Calculated properties

- rhombohedral ZnIn₂P₂Cl₂ [R3m]: rev-vdW-DF2 mean density of states in a window of roughly ±0.4 eV centred on EF 0.361 states/eV per atom
- rhombohedral CaSrNF [R3m], +1% biaxial strain in the (0001) plane: DFT-PBEsol computed bandgap 1.76 eV
- hexagonal Pd₃VCrBi₄ [P6₃/mmc]: DFT-PBE average volume per atom 21.4 A^3/atom
- rhombohedral Li₄TaCo₃O₈ [R-3m], -4.5% uniaxial strain along [0001]: DFT-PBEsol computed bandgap 0.00 eV